## trigonal RbPtO6I (#149), (11-20) face, 7.8 Å film
r2SCAN+D3(BJ) results
E_surf: 1.18 J/m2

## orthorhombic CaPdPtGe2 (#67), Si replacing Ge (5-fold site), 1 in 12
r2SCAN+SOC results
electronic density of states near the Fermi level (within about 0.4 eV): 0.447 states/eV per atom

## Ti3B4 (C2/m), In substituting for Ti (7-fold site), 1 in 15
r2SCAN-L results
electronic density of states near the Fermi level (within about 0.4 eV): 0.363 states/eV per atom

## orthorhombic WSi3O8 (#71)
PET-OMAD-S (machine-learned potential) results
remark: doubtful: the cell and its end members may not have kept one structure
mixing enthalpy with respect to P42/mnm SiO2 and P42/mnm WO2: 214.4 meV per atom

## triclinic Ba2LaRuO6 (#2), Rb replacing Ba, 1 in 6
HSE results
remark: not the ground state; doubtful: it includes the strain energy of another functional's geometry
energy of substitution: 4.45 eV

## Zr6FeCo5 (Cmmm)
r2SCAN+rVV10 results
formation energy: -0.30 eV/atom

## Sr2Pt4Ga3Sb (P-4m2), neutral Pt vacancy (site 1 of 3), 30-atom cell
r2SCAN+rVV10 results
electronic density of states near the Fermi level (within about 0.4 eV): 0.372 states/eV per atom

## gamma-Ba4Ta2O9 (#176), In replacing Ta, 1 in 4
BEEF-vdW results
energy of substitution: 9.35 eV

## B2 ScPt, (110) face, 13.8 Å film
r2SCAN+SOC results
electronic density of states near the Fermi level (within about 0.2 eV): 0.577 states/eV per atom

## trigonal CsCu3O2 (#164), Pt replacing Cu, 5.56% Pt
r²SCAN results
remark: doubtful: the moment doesn't fit the electron count, so bands are partly filled on this k-mesh
total spin moment m_s of the cell: 0.783 Bohr magnetons
maximum local spin moment: 0.212 Bohr magnetons

## cubic potassium tantalate, Al replacing Ta, 1 in 8
GAM results
energy of substitution: 5.25 eV

## tetragonal Sr2Sb (#139), (100) face, 7.4 Å film
r²SCAN results
E_surf: 0.55 J/m2

## monoclinic Nb2VCr (#5)
PET-OMat-S (machine-learned potential) results
remark: doubtful
K_0: 181 GPa

## Ba2TiNbO6 (Fm-3m), neutral Ti interstitial, 40-atom cell
MGGAC results
electronic density of states near the Fermi level (within about 0.4 eV): 0.233 states/eV per atom

## orthorhombic LiEuPSe4 (#40), neutral Li-on-P antisite, 28-atom cell, from the pure elements
MACE-MPA-0 (machine-learned potential) results
E_f: 0.00 eV

## Na4AuCoO5 (Cmcm), neutral O vacancy (3-fold site), 44-atom cell
HSE results
calculated ε(lowest unoccupied) − ε(highest occupied): 0.529 eV
total spin moment m_s of the cell: 14 Bohr magnetons
maximum local spin moment: 2.948 Bohr magnetons

## orthorhombic Na2HgBr4 (#65), neutral Na vacancy, 28-atom cell, from the pure elements
r²SCAN results
E_f: 4.48 eV

## HfTiNi2 (R-3m)
PET-OMat-S (machine-learned potential) results
Voigt–Reuss–Hill shear modulus: 49.64 GPa
VRH-averaged elastic modulus E: 132.8 GPa
elastic stiffness c11: 229.7 GPa
elastic stiffness c12: 109.0 GPa
elastic stiffness c13: 104.7 GPa
elastic stiffness c33: 155.0 GPa

## Mo2Ru5 (R-3m), Au substituting for Ru (site 3 of 3), 5% Au
GGA-PBEsol results
electronic density of states near the Fermi level (within about 0.4 eV): 1.108 states/eV per atom

## tetragonal Ba2IrAgC (#123), neutral Ir vacancy, 30-atom cell
SOGGA results
electronic density of states near the Fermi level (within about 0.4 eV): 0.520 states/eV per atom

## tetragonal Y2GeMoO8 (#82)
optB88-vdW results
remark: doubtful: it includes the strain energy of another functional's geometry
formation energy: -2.97 eV/atom

## trigonal actinium oxide (#164), neutral Ac vacancy, 30-atom cell
r2SCAN+D3(BJ) results
total spin moment m_s of the cell: 3 Bohr magnetons
maximum local spin moment: 0.408 Bohr magnetons

## tetragonal CaYRh2 (#123), neutral Ca vacancy, 32-atom cell, from the pure elements
HSE results
remark: doubtful: it includes the strain energy of another functional's geometry
E_f: 3.13 eV

## trigonal SrCu2Se2 (#164)
HISS+SOC results
calculated band gap E_g: 2.08 eV

## MgCdZn2O4 (P-42m), Bi substituting for Mg, 1 in 4
r2SCAN+D3(BJ)-ATM+SOC results
energy of substitution: 5.39 eV

## monoclinic Ni3GeSi2 (#11), (001) face, 7.9 Å film
r²SCAN results
electronic density of states near the Fermi level (within about 0.2 eV): 0.435 states/eV per atom

## CuAlF6 (R-3), (11-20) surface, 4.8 Å film
GGA-PBEsol results
net magnetization: 0.00 Bohr magnetons per atom

## tetragonal V5MnSi2 (#115), As replacing Si, 1 in 8
r²SCAN results
cell parameter a: 4.616 Å
lattice parameter c: 4.630 Å
avg. dopant–NN distance (12 neighbors): 2.604 Å
relative change in volume per atom: 0.298 %

## tetragonal CaPd6Bi (#123), Sc replacing Ca, 1 in 4
GGA-PBEsol results
electronic density of states near the Fermi level (within about 0.4 eV): 0.530 states/eV per atom

## rhombohedral Pt3Ni4 (#166)
PET-OMat-S (machine-learned potential) results
elastic stiffness c44: 38.93 GPa
ν (Hill average): 0.360
longitudinal sound velocity v_l (polycrystalline): 4.548 km/s
speed of sound (shear waves, polycrystal): 2.125 km/s
elastic Debye temperature θ_D: 301.3 K

## orthorhombic Sc5Co2Ag (#69), neutral Sc-on-Co antisite, 32-atom cell, from the pure elements
vdW-DF results
remark: doubtful: it includes the strain energy of another functional's geometry
E_f: 2.45 eV

## rhombohedral SrLaAsS (#160), neutral S self-interstitial, 28-atom cell
TASK results
calculated largest gap near E_F: 1.783 eV
calculated ε(lowest unoccupied) − ε(highest occupied): 1.783 eV